First-principles data

formula & space group & system & theory & remark & tensile surface stress averaged over directions [N/m] \\
\hline
scandium palladium selenide (Sc₇Pd₂Se₂) & Imm2, no. 44 & (100) slab, Sc₇Pd₂Se₂ termination above Sc₇Pd₂Se₂ & r²SCAN & - & 1.3 \\
Sc₅CP₂ & Pbam, no. 55 & (010) slab, Sc termination above P & r²SCAN & - & 0.7 \\
Fe3Rh4Zn & R-3m & (0001) surface, ending in half a plane of Zn over Rh & r²SCAN & - & 1.6 \\
NdCuW2O8 & P-1 & (-111) surface, ending in O over O and O & r²SCAN & 4f levels left out & 1.9 \\
Y₃Ni₄Al₂ intermetallic & C2/m, no. 12 & (010) slab, Y₃Ni₄Al₂ termination above Y₃Ni₄Al₂ & r²SCAN & - & 1.2 \\
hexavanadium tridecaoxide (V₆O₁₃) & Fmmm, no. 69 & (115) slab, O (out of 5 O) termination above 4 O (out of 5 O) and V & r²SCAN & - & 0.5 \\
AgCu₂PS₄ & Pmn2₁, no. 31 & (120) slab, CuS termination above Ag, S and 2 S & r²SCAN & - & -0.1 \\
barium molybdate (BaMoO₄) & C2/m, no. 12 & (010) slab, half a layer of O termination above Ba, Mo (out of MoO₂), 2 O (out of MoO₂), half a layer of O and Ba₂Mo₂O₄ & r²SCAN & - & 0.5 \\